DFT results

According to r²SCAN on r²SCAN+rVV10 geometries, a surface Pd atom (bonded to 9 Pd, and to Cl of the adsorbate; 0.1 Å above the adsorbate-free surface's top heavy atom) beside reacted SiHCl3 (split into Cl3Si (on Pd) and H (on Pd)) on pristine Pd(111) (adsorbed at a surface density of 0.95 × 10¹⁴ per cm²) (remark: other products may be lower) has a ground-state QTAIM charge of Pd of 0.08 e and a final-state Bader charge of Pd, including the core-hole charge of 0.25 e.